r2SCAN+U run on cobalt vanadium oxide Co2VO5 (C2/m) finished: shear modulus μ = 38 GPa, elastic modulus (E) = 99 GPa
r2SCAN run on Hf2VAu intermetallic (Imm2) finished: E_form = -0.3 eV per atom
r2SCAN run on Rb4Ti2NH2OF15 (P1) finished: volume = 15 Å3/atom
PET-MAD, harmonic, on a structure that the potential relaxed and DFT didn't run on tungsten aluminum arsenide WAl2As4 (P21) finished: minimum optical mode frequency at Γ from a machine-learning force field (MLFF, imaginary modes negative) = 23 cm⁻¹, highest zone-centre mode wavenumber from an ML force field neglecting LO/TO splitting = 394 cm⁻¹, lowest vibrational wavenumber among modes that double the unit cell (machine-learned force field, negative when imaginary) = 10 cm⁻¹, MLIP minimum phonon frequency ω_min (negative if imaginary, otherwise 0) = 0 cm⁻¹, maximum phonon frequency (machine-learning potential) = 406 cm⁻¹, average phonon frequency from a machine-learning interatomic potential = 212 cm⁻¹
r2SCAN run on Fe8Al intermetallic (R-3), (0001) slab finished: electron work function = 4.1 eV
r2SCAN run on zirconium tantalum nitride ZrTaN3 (Ibca) finished: K_0 = 250 GPa
r2SCAN run on V4MnFe3 (P4/mmm), (113) surface finished: electron work function = 3.8 eV
r2SCAN run on CoNi4Be5 intermetallic (R-3m) finished: E_form = -0.4 eV per atom
r2SCAN run on Fe6Co2Al intermetallic (P-3m1) finished: K_0 = 173 GPa
r2SCAN run on Ta3W intermetallic (P4/nmm), (110) slab finished: surface energy per unit area = 2.8 J m⁻²
r2SCAN run on barium manganese oxide BaMn4O12 (Im-3m) finished: volume = 12 Å3/atom
r2SCAN+rVV10 run on K2CdO(O2) (Cc), (031) surface (remark: may be polar) finished: surface energy per unit area = 0.6 J m⁻²
r2SCAN run on gold aluminum oxide Au3AlO4 (P-1) finished: D_calc = 10.94 g cm⁻³, E_compound − E_competing phases = 78 meV per atom, cohesive energy per atom = 4.18 eV per atom
r2SCAN run on lithium bismuth oxide Li5BiO (Pna21) finished: net spin moment = 0.0 μB/atom
r2SCAN run on Fe6TeO12 (R-3), (4-1-32) surface (remark: perhaps lowered by a distortion) finished: surface energy per unit area = 1.0 J m⁻²
r2SCAN+rVV10 run on zinc-blende SrO (F-43m) finished: K_0 = 67 GPa [observed: SrO (rocksalt, Fm-3m): bulk modulus 88 GPa (adiabatic)]